DFT results

According to r2SCAN, B2 AlCo (ε_[110] = +0.75%, uniaxial) has a theoretical band gap of 0.0 eV. Experiment gives unstrained AlCo (Pm-3m) a band gap of 0 eV (metallic, no gap).
According to LDA, BAlP2 [R3m] has a theoretical band gap of 0.3 eV.